First-principles data

HSE12s run on MgCd6Se3Te4 [No. 160], Cd-site In (site 5 of 6), on 1 of 18 sublattice sites (remark: doubtful) finished: calculated width of the largest electronic gap close to EF = 0.456 eV, net magnetic moment of the simulation cell (spin only) = 0.366 Bohr magnetons, largest on-site spin moment = 0.054 Bohr magnetons
HSE run on Sr4Po3S [Pm-3m] finished: formation enthalpy = -1.77 eV per atom
rev-vdW-DF2 run on MnRhCl6 [C2] finished: largest on-site spin moment = 3.650 Bohr magnetons
r²SCAN run on CdSnZn2Te4 [I-4], (100) surface, 13.0 Å film (remark: doubtful: the cells may differ in a second way, such as a distortion that only some of them made, so their differences needn't come from the stated change) finished: surface energy = 0.38 J/m²